Calculated properties

Within PBEsol on HSE06 geometries, a vacancy of Si next to interstitial H in 4H-SiC (P63mc) (4H polytype, charge -2, spin 1/2, on the quasi-cubic site of Si, about C1 symmetry, nucleus: C with 3 Si at 1.78 to 1.79 Å, 3.39 Å from the atom with the most spin) is found to have an isotropic ¹³C hyperfine coupling constant of 21.6 MHz, an anisotropic ¹³C HFC A_aniso (A∥ = A_iso + 2A_aniso) of 11.2 MHz and a site spin magnetisation (Voronoi-cell integration) of 0.125 electrons.